Crystal	Space group	Method	Alloy formation enthalpy from the C2 parent compounds Sn₄SSe₇ and Si₄SSe₇ [meV per atom]
Sn₂Si₂SSe₇	No. 1	PBE	-15.60